Calculated properties

1. clean Ru(0001) surface, reaction HfCp(NMe2)3 → Hf(C5H5)(NMe2)2* + NMe2* (HfCp(NMe2)3 = (cyclopentadienyl)tris(dimethylamido)hafnium) at a full inhibitor layer of butylamine (bound by BuNH2 → C4H10N* + ½ H2; 2.5 per nm²), slab cell with a surface area of 1.57 nm²: r2SCAN+rVV10 (remark: an unconfirmed saddle; the inhibitors move aside, over an unknown barrier) q_Bader of the reacting Ru atom at the transition state 0.09 e, q_Bader of the reacting Hf atom at the transition state 2.35 e, q_Bader of the reacting N atom at the transition state -1.09 e